Formula & Space group & Case & Method & Result \\
\hline
WMoS2Te2 & P3m1 & (0001)-plane biaxial strain: -3% & PBE+D3(BJ) & elastic strain energy 27.93 meV per atom; ⟨σ∥⟩ (tension positive) -7.411 GPa \\
ordered Cd0.5Hg0.5S & P3m1 & at the lattice parameters of CdHgSe2 & DFT (PBEsol) & G_Hill 18.16 GPa; E_VRH 45.56 GPa; elastic constant C11 58.25 GPa; elastic constant C12 21.41 GPa; elastic constant C13 13.88 GPa; elastic constant C33 63.13 GPa \\